Calculated properties

- pristine molybdenum (110) substrate, surface Mo atom (bonded to 10 Mo, and to C and Co of the adsorbate; level with the adsorbate-free surface's top heavy atom) beside the adsorbed product of the step CCTBA → CO* + C11H10Co2O5* (CCTBA dissociates at its Co-C bond), coverage 0.89 per nm²: PBEsol ΔSCF on r2SCAN+rVV10 geometries (remark: its lab check passed, but had no case like this; the product may have lower forms) E_B(Mo 3d5/2) (E_F = 0, calibrated to one experimental line) 227.76 eV, Mo 3d5/2 CLS relative to the substrate component -0.13 eV